Simulation summary

[PBEsol+D3(BJ)] ordered Si0.5Ge0.1Sn0.4 (space group I-4m2, #119), at 8 GPa: V/N = 23 Å^3/atom
[MACE-MPA-0 (machine-learned potential)] Y5Si2O12 (space group C2/m, #12) (remark: without LO-TO splitting): highest optical phonon frequency at Γ = 655 cm⁻¹
[mBEEF] ordered Cd0.25Zn0.75S (space group R3m, #160), at 3 GPa: V/N = 21 Å^3/atom
[SevenNet-l3i5 (machine-learned potential)] NbIrNiZn (space group I-4m2, #119): lowest ω_opt(Γ) (< 0 if imaginary) = 89.86 cm⁻¹
[GGA-PBEsol] Mn2FeZn (space group F-43m, #216) (remark: doubtful): N(E) within ~0.2 eV of E_F = 0.971 states/eV per atom, ⟨v_F⟩ = 1.445 10⁵ m/s, Hill-averaged shear modulus G_H = 59.27 GPa, isotropic Young's modulus in the Voigt–Reuss–Hill (VRH) scheme = 158.6 GPa, elastic stiffness constant C11 = 187.1 GPa, elastic stiffness constant C12 = 150.8 GPa
[r²SCAN] SrLa2SnO6 (space group R-3, #148): conduction-band effective mass = 0.53 m_e
[HSE06] NaGeO6I (space group P312): V/N = 13 Å^3/atom
[GGA-PBEsol] ZrIrCuIn (space group F-43m): heat of formation = -0.4 eV atom⁻¹
[r²SCAN] LaPdP (space group P-6m2, #187): V/N = 21 Å^3/atom
[MACE-MPA-0 (machine-learned potential)] Sr3La4O9 (space group R32): V/N = 19 Å^3/atom
[r²SCAN] LaPbSbO6 (space group P312, #149), +2% biaxial (11-20) strain at constant perpendicular cell length: calculated minimum direct energy gap = 2.611 eV
[r²SCAN+SOC] Na2PtS2 (space group Cmc21, #36): heat of formation = -1.0 eV atom⁻¹
[optPBE-vdW] CsMgAgS2 (space group Cmme, #67): V/N = 28 Å^3/atom
[r²SCAN+SOC] Ba4AgZn (space group P4/mmm): V/N = 44 Å^3/atom
[PBEsol+D3(BJ)] In3GaTe2SeS (space group Cm, #8) (remark: doubtful: it includes the strain energy of another functional's geometry): heat of formation = -0.3 eV atom⁻¹
[LDA] MgSiPAs (space group I212121, #24): heat of formation = -0.3 eV atom⁻¹
[GGA-PBEsol] LiBrF6 (space group R-3m): lowest ω_opt(Γ) (< 0 if imaginary) = -111.1 cm⁻¹, orientationally averaged electronic relative permittivity ε_r,∞ = 2.144, mean long-wavelength refractive index = 1.464, Δn (n_e − n_o) = 0.091
[LDA] AuNi3 (space group Pm-3m, #221) (remark: without LO-TO splitting): highest optical phonon frequency at Γ = 268 cm⁻¹
[revTPSS] WMo2 (space group Fmmm, #69) (remark: doubtful: it includes the strain energy of another functional's geometry): heat of formation = 0.0 eV atom⁻¹
[HSE06] Pb2Sn2Se2STe (space group Cm, #8), +3% biaxial strain parallel to (001): V/N = 30 Å^3/atom
[GGA-PBEsol] magnesium orthosilicate (space group Cmc21, #36), +1.2% biaxial strain parallel to (001): strain energy per atom = 2.780 meV per atom, average in-plane stress (tensile positive) = 4.129 GPa
[HISS] 8H-ZnS (space group P63mc), -2.4% biaxial strain in the (10-10) plane: lowest ω_opt(Γ) (< 0 if imaginary) = 33.70 cm⁻¹
[GGA-PBEsol] Ca3AlGa2Si2NbO14 (space group C2), -0.5% uniaxial strain along [100]: lowest ω_opt(Γ) (< 0 if imaginary) = 51.46 cm⁻¹, orientationally averaged electronic relative permittivity ε_r,∞ = 3.569, mean long-wavelength refractive index = 1.889
[mBEEF] BaTiPb2O6 (space group P4mm): conduction-band effective mass = 0.25 m_e